Simulation summary

Compound  Symmetry  Case  Theory  Remark  Result
ScRuPtSn  I-4m2  (100) surface, 4.3 Å film  DFT (r2SCAN)  -  electron work function 3.67 eV
Zr₄GaC₃  P6₃/mmc, hexagonal  neutral point defect Ga_Zr (6-fold site), 48 atoms per supercell  MS-B86bl  -  mean density of states in a window of roughly ±0.4 eV centred on EF 0.239 states/eV per atom
Rb₂Na₂ThO₄  C2/m, monoclinic  neutral point defect V_O (3-fold site), 27-atom cell, μi = μi(pure element)  DFT (r2SCAN)  -  defect formation enthalpy ΔHf 5.85 eV
K₂Cu₂GeS₄  P2/c, monoclinic  point defect Al_Ge, site fraction 1/4  DFT-PBEsol  -  net spin magnetic moment per cell 0.999 Bohr magnetons; largest atomic spin magnetic moment 0.080 Bohr magnetons
HfSSe  -  neutral point defect V_Hf (next to 2 S and 4 Se) in a sheet, 36 atoms per supercell  DFT (LDA)  -  electron affinity χ 5.31 eV
Sc3Ti2TaN6  C2/m  Nb substituting for Ti, 1 in 6  hybrid DFT (HSE06)  doubtful: it includes the strain energy of another functional's geometry  ΔE_sub 1.35 eV
TiMo₂Al  F-43m, cubic  point defect Ga_Al, site fraction 1/16  rev-vdW-DF2  -  mean density of states in a window of roughly ±0.4 eV centred on EF 0.917 states/eV per atom
Mg2Ir2LiZn3  C222  -  PET-OMAD-S (machine-learned potential)  -  arithmetic mean of the Voigt and Reuss shear moduli 46.42 GPa; VRH-averaged elastic modulus E 123.4 GPa; highest zone-center phonon frequency of the computed cell 444.7 cm-1; Poisson's ratio from the Hill-averaged bulk and shear moduli 0.329; isotropic aggregate VP 4.421 km/s; polycrystalline transverse sound velocity 2.232 km/s
α-tin monoxide  -  point defect Pb_Sn, site fraction 1/16  r2SCAN+rVV10  -  ΔE_sub 0.18 eV
CdZn₃Se₂Te₂  Amm2, orthorhombic  point defect Bi_Te (next to 2 Cd and 2 Zn), site fraction 1/8  PET-OMat-S (machine-learned potential)  -  ΔE_sub 1.91 eV
Y₄BiS₃  Cmmm, orthorhombic  -  DFT (r2SCAN)  -  volume 23.7 Å3/atom
Ti₆CSb  R-3, rhombohedral  point defect As_Sb, site fraction 1/4  DFT-PBEsol  -  mean density of states in a window of roughly ±0.4 eV centred on EF 0.861 states/eV per atom